CuMoO$_{4}$-III, palladium substitutional on copper, 1 out of 4
functional: r²SCAN
remark: not the ground state; doubtful
substitution energy: 0.96 eV

Ti$_{2}$CoCu (space group Fm$\bar{3}$m), nickel substitutional on copper, 1 out of 8
functional: r²SCAN
substitution energy: -0.62 eV

Cd$_{7}$Se$_{3}$Te$_{4}$ (space group R3m), sulfur substitutional on tellurium (site 1 of 4), 1 out of 12
functional: GGA-PBEsol
substitution energy: -0.50 eV

spinel ZnGa$_{2}$O$_{4}$, iridium substitutional on zinc, 1 out of 4
functional: r²SCAN
substitution energy: 6.09 eV

HfMoFe$_{4}$ (space group F$\bar{4}$3m), zirconium substitutional on hafnium, 1 out of 4
functional: GGA-PBEsol
substitution energy: 0.21 eV

Al$_{2}$S$_{3}$ (space group R$\bar{3}$), germanium substitutional on aluminum (site 2 of 3), 1 out of 16
functional: SevenNet-0 (machine-learned potential)
substitution energy: 2.33 eV

NbIr (space group P4/mmm), zirconium substitutional on niobium, 1 out of 16
functional: r²SCAN
substitution energy: -0.40 eV

dittmarite-type KH$_{2}$CoPO$_{5}$, arsenic substitutional on phosphorus, 1 out of 4
functional: GGA-PBEsol
substitution energy: 3.88 eV

Zr$_{5}$Te$_{6}$ (space group P$\bar{3}$m1), niobium substitutional on zirconium (site 1 of 4), 1 out of 15
functional: r2SCAN+SOC
substitution energy: 1.66 eV

SrBi$_{2}$O$_{6}$ (space group P$\bar{3}$1m), selenium substitutional on oxygen, 1 out of 18
functional: SevenNet-l3i5 (machine-learned potential)
substitution energy: 1.94 eV

Hf$_{5}$Si$_{3}$ (space group P6$_{3}$/mcm), rhodium substitutional on hafnium (15-fold site), 1 out of 20
functional: r2SCAN+SOC
remark: doubtful: it includes the strain energy of another functional's geometry
substitution energy: 1.19 eV

Au$_{6}$Sn$_{2}$Bi (space group C2/c), antimony substitutional on bismuth, 1 out of 4
functional: GGA-PBEsol
substitution energy: 0.05 eV

zeta′-Au$_{5}$Sn, rhenium substitutional on tin, 1 out of 4
functional: GGA-PBEsol
remark: doubtful
substitution energy: 2.97 eV

IrBi₃O₇ (space group Cmcm, orthorhombic), S_O (site 2 of 4), 1 out of 28
functional: r²SCAN
substitution energy: 1.99 eV

perovskite YTiO$_{3}$, germanium substitutional on oxygen (4-fold site), 1 out of 24
functional: MACE-MPA-0 (machine-learned potential)
substitution energy: 7.65 eV

Zr$_{3}$NiO (space group Cmcm), silicon substitutional on nickel, 1 out of 6
functional: r2SCAN+rVV10
substitution energy: -0.71 eV

TiPd$_{6}$In (space group P4/mmm), niobium substitutional on titanium, 1 out of 4
functional: r²SCAN
substitution energy: 0.58 eV

Ge$_{3}$Si$_{5}$ (space group I$\bar{4}$2m), tin substitutional on germanium (site 1 of 2), 1 out of 24
functional: r²SCAN
substitution energy: 0.50 eV

Y$_{2}$Sc$_{2}$GaN$_{5}$ (space group R3m), manganese substitutional on scandium (site 2 of 2), 1 out of 6
functional: HSE
remark: doubtful: it includes the strain energy of another functional's geometry
substitution energy: 4.19 eV

Sr3V2O8 (space group R-3m), Nb substituting for V, 1 in 4
functional: r2SCAN+rVV10
substitution energy: 0.18 eV

MoNi$_{2}$Si$_{2}$ (space group P4/mbm), arsenic substitutional on silicon, 1 out of 12
functional: LDA
remark: doubtful: it includes the strain energy of another functional's geometry
substitution energy: 1.25 eV

orthorhombic RuB$_{2}$, zinc substitutional on ruthenium, 1 out of 8
functional: r2SCAN-L
substitution energy: 3.02 eV

D88 Zr$_{5}$Si$_{3}$, indium substitutional on zirconium (15-fold site), 1 out of 20
functional: r²SCAN
substitution energy: 1.95 eV

α-TeO2 (space group P41212), Y substituting for Te, 1 in 8
functional: HSE
remark: doubtful: it includes the strain energy of another functional's geometry
substitution energy: -5.60 eV